rhombohedral Rh3S8 (R-3), Br at the S position (4-fold site), sublattice concentration 1/24 / optB88-vdW / electronic density of states near the Fermi level (within about 0.4 eV): 0.278 states/eV per atom
orthorhombic SrMgPd2Hg (F222) / HSE06 / electronic density of states near the Fermi level (within about 0.4 eV): 0.296 states/eV per atom
cubic YCu7O12 (Im-3), neutral Cu vacancy (6-fold site), cell size N_atoms = 40 / r2SCAN / electronic density of states near the Fermi level (within about 0.4 eV): 0.359 states/eV per atom
monoclinic LaRuSi2 (P21/m), Au at the Ru position, sublattice concentration 1/8 / PBEsol / electronic density of states near the Fermi level (within about 0.4 eV): 0.419 states/eV per atom
Cu2Sb-type MnAlGe (P4/nmm), V substituting for Mn, 1 in 8 / HSE06 / electronic density of states near the Fermi level (within about 0.4 eV): 0.301 states/eV per atom / degree of spin polarisation around EF: -18.30 % / total spin magnetic moment of the cell: 22.96 μB / maximum local spin moment: 3.562 μB
Co6Pd (R-3m) / optB86b-vdW / electronic density of states near the Fermi level (within about 0.4 eV): 1.116 states/eV per atom / degree of spin polarisation around EF: -61.50 % / maximum local spin moment: 1.693 μB
tetragonal W2IrCo (P4/mmm) / HSE06 / electronic density of states near the Fermi level (within about 0.4 eV): 0.371 states/eV per atom
tetragonal La2MnPt3As4 (P-4m2), neutral Pt vacancy (4-fold site), cell size N_atoms = 30 / vdW-DF-cx (remark: not the ground state) / electronic density of states near the Fermi level (within about 0.4 eV): 0.507 states/eV per atom / degree of spin polarisation around EF: -30.93 % / total spin magnetic moment of the cell: 10.75 μB / maximum local spin moment: 3.537 μB
Ag2In6Sn (Cm), neutral C interstitial, 27-atom cell / LDA / electronic density of states near the Fermi level (within about 0.4 eV): 0.406 states/eV per atom
cubic perovskite BaNbO3 (Pm-3m), Ta substituting for Nb, 1 in 7 / HSE06 / electronic density of states near the Fermi level (within about 0.4 eV): 0.207 states/eV per atom
orthorhombic TaRuSi (Pnma), neutral Ta vacancy, cell size N_atoms = 24 / PBEsol / electronic density of states near the Fermi level (within about 0.4 eV): 0.638 states/eV per atom
BaPdZnSb2 (Cmme) / r2SCAN / electronic density of states near the Fermi level (within about 0.4 eV): 0.276 states/eV per atom
Y8CTe3S3 (R-3m), neutral Te-on-Y antisite (5-fold site), 30-atom cell / HSE06 / electronic density of states near the Fermi level (within about 0.4 eV): 0.346 states/eV per atom
monoclinic CrPt4Ni3 (C2/m) / optPBE-vdW / electronic density of states near the Fermi level (within about 0.4 eV): 1.459 states/eV per atom / degree of spin polarisation around EF: 5.30 % / maximum local spin moment: 2.343 μB
tetragonal Hf2Pt9Sb (P4/mmm), Zr at the Hf position, sublattice concentration 1/4 / PBEsol / electronic density of states near the Fermi level (within about 0.4 eV): 0.410 states/eV per atom
In4Sn4BiSb3 (P-43m) / HSEsol (remark: doubtful) / electronic density of states near the Fermi level (within about 0.4 eV): 0.235 states/eV per atom
trigonal AuSb4Te7 (P-3m1) / r2SCAN+rVV10 / electronic density of states near the Fermi level (within about 0.4 eV): 0.309 states/eV per atom
orthorhombic Hf2Zr2CN (Cmmm), Se at the N position, sublattice concentration 1/4 / HISS / electronic density of states near the Fermi level (within about 0.4 eV): 0.355 states/eV per atom
Zr6RuBi2 (P31m), neutral Bi vacancy, 27-atom cell / vdW-DF2 / electronic density of states near the Fermi level (within about 0.4 eV): 1.069 states/eV per atom
WMo4Rh5 (P4/mmm), Pd substituting for Rh (site 3 of 3), 20% Pd / r2SCAN / electronic density of states near the Fermi level (within about 0.4 eV): 0.641 states/eV per atom
hexagonal CaRh6As4 (P-6m2), neutral H in an interstitial position, cell size N_atoms = 33 / HSE06 / electronic density of states near the Fermi level (within about 0.4 eV): 0.342 states/eV per atom
InGa2Bi3 (P2/m) / PBEsol / electronic density of states near the Fermi level (within about 0.4 eV): 0.464 states/eV per atom / InBi–GaBi mixing energy (P4/mmm endmembers as reference): 5.608 meV atom⁻¹
tetragonal Ti5Cu3 (P4/mmm), neutral Cu vacancy (site 1 of 2), cell size N_atoms = 32 / HSE06 / electronic density of states near the Fermi level (within about 0.4 eV): 0.630 states/eV per atom
hexagonal VCo7 (P-6m2), neutral vanadium on the Co site (site 2 of 3), cell size N_atoms = 24 / SOGGA (remark: doubtful) / electronic density of states near the Fermi level (within about 0.4 eV): 1.178 states/eV per atom / degree of spin polarisation around EF: -22.37 % / total spin magnetic moment of the cell: 18.17 μB / maximum local spin moment: 1.491 μB